Calculated properties

With r²SCAN+rVV10, we obtain for interstitial Cr in As2Se3 (C2/m) a distance from the Cr atom to its nearest neighbour, Se (charge +3) of 2.54 Å, a distance from the Cr atom to its nearest neighbour, Se (charge +2) of 2.57 Å and a distance from the Cr atom to its nearest neighbour, As (charge -1) of 2.44 Å.